Q: What does GGA-PBEsol give for Ag<sub>2</sub>In<sub>5</sub> intermetallic in C2/m?
A: The atomic volume is 22.2 Å³/atom.

Q: What does r2SCAN meta-GGA give for Li<sub>2</sub>CuMo<sub>2</sub>O<sub>8</sub> (lithium copper molybdenum oxide) in P-1?
A: The magnetic moment per atom is 0.08 μB/atom.

Task: estimate the SevenNet-l3i5 (machine-learned potential) result for a Co-on-Ru substitution in LaRu<sub>2</sub>P<sub>2</sub> (lanthanum ruthenium phosphide) in I4/mmm (1 in 10).
Answer: energy of substitution 0.18 eV

Q: What does HSE03 give for the (11-20) surface of PbCdSSe in R3m (8.2 Å film)?
A: The calculated lowest direct band-gap energy E<sub>dir</sub> is 2.146 eV.

Task: estimate the PBE+D3(BJ) result for a neutral missing Si atom in 3C-silicon carbide in F-43m (32-atom cell, C-rich) (remark: doubtful: it includes the strain energy of another functional's geometry).
Answer: formation enthalpy 7.27 eV

Q: What does PBE+D3(BJ) give for neutral H in an interstitial position in alpha-tin monoxide (32-atom cell, Sn-rich)?
A: The formation enthalpy is 1.22 eV.

Q: What does rev-vdW-DF2 give for a 2D form of CdCl<sub>2</sub> (cadmium chloride) in R-3m (1 layer)?
A: The cleavage energy is 0.19 J/m^2.

Task: estimate the GGA-PBEsol result for the (11-20) facet of KTiSe<sub>2</sub> (potassium titanium selenide) in R3m (7.5 Å film).
Answer: ionization potential 2.33 eV

Task: estimate the DFT-LDA result for the ST12 germanium(001) surface (7.0 Å film, hydrogen-capped).
Answer: electron affinity χ 3.32 eV

Q: What does GGA-PBEsol give for a neutral N vacancy (next to 2 Sc and 4 Y) in Y3Sc4GaN8 in Pmmm (32-atom cell)?
A: The mean outward relaxation of the nearest neighbours around the defect is 0.060 angstrom and the maximum host-atom displacement Δr<sub>max</sub> is 0.159 angstrom.

Q: What does GGA-PBEsol give for ThGe<sub>2</sub> (thorium digermanide) in Cmmm?
A: The atomic volume is 22.7 Å³/atom.

Task: estimate the HSE06@PBE result for a (110) film of HfSnS4 (about 8 Å thick ({100} on the underlying cubic axes), with Te for the outermost S).
Answer: calculated lowest direct band-gap energy E<sub>dir</sub> 1.064 eV

Q: What does GGA-PBE give for MoSi2-type Ti2Zn in I4/mmm?
A: The density of states within about 0.2 eV of the Fermi energy is 1.001 states/eV per atom and the mean Fermi speed is 2.702 10⁵ m/s.

Q: What does GGA-PBEsol give for a neutral missing O atom (site 2 of 3) in MgZn<sub>2</sub>O<sub>3</sub> (magnesium zinc oxide) in P2<sub>1</sub> (24-atom cell)?
A: The mean outward relaxation of the nearest neighbours around the defect is -0.111 angstrom and the maximum host-atom displacement Δr<sub>max</sub> is 0.281 angstrom.

Task: estimate the MS2 result for L12 AuCu3 in Pm-3m (remark: doubtful).
Answer: mean Fermi speed 8.218 10⁵ m/s

Task: estimate the HSE06@PBE result for ZrSi<sub>5</sub>C<sub>6</sub> in R3.
Answer: calculated width of the largest electronic gap close to E<sub>F</sub> 2.103 eV and calculated energy gap between occupied and unoccupied states 2.103 eV

Q: What does GGA-PBEsol give for the (100) facet of AgCuIn<sub>4</sub> intermetallic in I422 (10.2 Å film)?
A: The avg. NN distance r<sub>NN</sub> is 2.720 angstrom, the distance between the top and bottom atomic planes of the slab is 8.711 angstrom and the shortest interatomic distance is 2.673 angstrom.

Q: What does r2SCANh give for Sc<sub>2</sub>AlGa<sub>3</sub>As<sub>6</sub> (scandium aluminum gallium arsenide) in P31m?
A: The calculated energy band gap is 1.76 eV.

Task: estimate the LAK result for the Al<sub>4</sub>GeO<sub>8</sub>(001) surface in C2/m (22.7 Å film).
Answer: ionization potential 6.90 eV

Task: estimate the GGA-PBE result for InGaAl4P6 in P3m1, trigonal.
Answer: m<sub>e</sub>* 0.35 m_0

Task: estimate the GGA-PBEsol result for a neutral missing In atom (3-fold site) in In<sub>2</sub>AlNSb<sub>2</sub> in P3m1 (24-atom cell).
Answer: mean outward relaxation of the nearest neighbours around the defect 0.377 angstrom and maximum host-atom displacement Δr<sub>max</sub> 0.954 angstrom

Task: estimate the PW91 result for the (11-20) facet of InGaBi<sub>2</sub> intermetallic in R-3m (6.4 Å film).
Answer: E<sub>vac</sub> − E<sub>F</sub> 4.01 eV

Task: estimate the GGA-PBEsol result for the InGaAsSb(11-20) surface in P3m1 (6.4 Å film).
Answer: ionization potential 4.85 eV

Q: What does GGA-PBE give for the MnP-type zirconium monotelluride(100) surface in Pnma (11.1 Å film)?
A: The density of states within about 0.2 eV of the Fermi energy is 0.817 states/eV per atom.

Q: What does GGA-PBE give for NaBiSe<sub>2</sub> (sodium bismuth selenide) in Fd-3m?
A: The ΔH<sub>f</sub> is -0.73 eV/atom.

Q: What does GGA-PBE give for TaVCN in Cm?
A: The atomic volume is 10.2 Å³/atom.

Q: What does PBE+D3(BJ) give for a Ga-on-Sn substitution in SnPtTe<sub>4</sub> (tin platinum telluride) in P2/m (1 in 4)?
A: The lattice parameter a is 5.371 angstrom, the lattice parameter b is 4.122 angstrom, the c is 7.191 angstrom, the average distance from the dopant site to its 6 nearest neighbors is 2.853 angstrom and the change in cell volume per atom is -1.689 %.

Task: estimate the MACE-MPA-0 (machine-learned potential) result for the (10-11) facet of GaAlO<sub>3</sub> (gallium aluminum oxide) in R-3 (4.1 Å film).
Answer: surface energy 1.16 J/m^2

Q: What does MACE-MPA-0 (machine-learned potential) give for Pd<sub>4</sub>Ni<sub>2</sub>SnGe<sub>2</sub> (palladium nickel tin germanide) in Pm?
A: The atomic volume is 15.1 Å³/atom.

Q: What does r2SCAN meta-GGA give for the (11-20) facet of Li<sub>2</sub>SnN<sub>2</sub> (lithium tin nitride) in P-3m1 (9.8 Å film)?
A: The surface energy is 1.59 J/m^2.

Task: estimate the DFT-LDA result for paraguanajuatite (bismuth selenide) (remark: doubtful: the gap is so narrow that the bands may be inverted).
Answer: m<sub>e</sub>* 0.11 m_0
As measured, Bi2Se3 (R-3m) has an electron mass of 0.155 m_e.

Q: What does DFT-LDA give for a neutral missing Sn atom in SnSiO<sub>4</sub> in Cmmm (24-atom cell) (remark: doubtful: the moment doesn't fit the electron count, so bands are partly filled on this k-mesh)?
A: The net spin magnetization integrated over the cell is 0.954 Bohr magnetons and the highest spin magnetic moment among all atomic sites is 0.134 Bohr magnetons.